First-principles data

At the DFT-r2SCAN level, CsNb3Te6 in P-1 shows a net moment of 0.00 μB per atom. At the DFT-PBEsol level, Sc2TcAl in P4/mmm shows a density of 5.03 g/cm³ and a states at Fermi level of 0.89 per eV per atom.